Compound	Symmetry	System	Theory	Remark	Formation energy [eV]
monoclinic WPt2Ni2	C2/m	neutral H in an interstitial position, 30-atom simulation cell, with respect to the elemental phases	PET-OMat-S (machine-learned potential)	-	0.34
hexagonal Au3Ag	P6_3/mmc	neutral vacant Au site, Ag-rich environment, 24 atoms per supercell	TM	-	1.15
Nb5Ga2Sb	I4/mcm	neutral Sb vacancy, 32-atom cell, from the pure elements	r2SCAN+SOC	doubtful: it includes the strain energy of another functional's geometry	5.07
monoclinic Ca3Mg2Al	P2/m	neutral vacant Mg site (next to 8 Ca and 6 Mg), 48-atom simulation cell, with respect to the elemental phases	PET-OMat-S (machine-learned potential)	-	0.75
rhombohedral SrBi2HfO6	R3	neutral native O interstitial, 30-atom simulation cell, with respect to the elemental phases	r2SCAN	-	0.56
monoclinic ordered GaP0.875As0.125	Cm	neutral vacant Ga site (site 3 of 8), 32-atom simulation cell, with respect to the elemental phases	AM05	doubtful: it includes the strain energy of another functional's geometry	4.29
orthorhombic Pd2Ni3GeSi3	Amm2	neutral Si on the Pd site, 36-atom simulation cell, with respect to the elemental phases	PET-OMat-S (machine-learned potential)	-	2.00
V2Pt3Se5Te5	P1	neutral Te interstitial, 30-atom cell, from the pure elements	MACE-MPA-0 (machine-learned potential)	doubtful: it includes the strain energy of another functional's geometry	2.95